DFT results

Task: estimate the DFT-r2SCAN result for a (111)-oriented CaGdAl₄ surface [F4̄3m].
Answer: surface energy 1.1 J/m²

Q: What does DFT-r2SCAN give for alpha-aluminum arsenate?
A: The shear modulus is 27 GPa and the Young's modulus is 64 GPa.